Calculated properties

crystal, case, method, remark, result
O-vacancy defect near the interface of an amorphous HfO₂ film on amorphous InGaZn₄O₇, "d = 3.1 Å from interface 2 into a-HfO₂, first shell 3 Hf / 1 Zn", TASK, one site in one model; one charge is only metastable; a nearby site is lower; a lower state of another sort isn't counted; not converged with the cell's size; a lower structure may be missing; the same calculation in HSE06 missed its lab check, (+2/+1) charge transition level above the VBM of amorphous InGaZn₄O₇ 3.70 eV; (+2/0) charge transition level above the VBM of amorphous InGaZn₄O₇ 3.35 eV
polar orthorhombic (Pca21) HfO₂ with Ce on 6.25% of the cation sites, "(001) epitaxial film, -2% biaxial strain, alloy modeled by one Hf₃₀Ce₂O₆₄ SQS", r²SCAN+rVV10, -, average QTAIM atomic charge of Ce 2.41 e; average QTAIM atomic charge of Hf 2.73 e; average QTAIM atomic charge of O -1.35 e